Calculated properties

| crystal | space group | system | method | result |
|---|---|---|---|---|
| As$_{2}$O$_{3}$ | P2$_{1}$, monoclinic | isolated sheet, number of layers: 1 | r²SCAN+D3(BJ)-ATM | E$_{vac}$ − E$_{CBM}$ 2.12 eV |
| CoNiSb$_{2}$Zr$_{2}$ | I-42d, tetragonal | - | r²SCAN+rVV10 | computed VBM–CBM gap 0.00 eV |
| Li3NbO4 | I-43m | Si substituting for Li, 1 in 12 | WC | net spin magnetisation per cell 0.999 μ_B; maximum spin magnetic moment on a single atom 0.429 μ_B |
| CaI$_{2}$ | R-3m, rhombohedral | Se atom occupying an I lattice site (Se$_{I}$), site fraction 1/24 | r²SCAN | net spin magnetisation per cell 1 μ_B |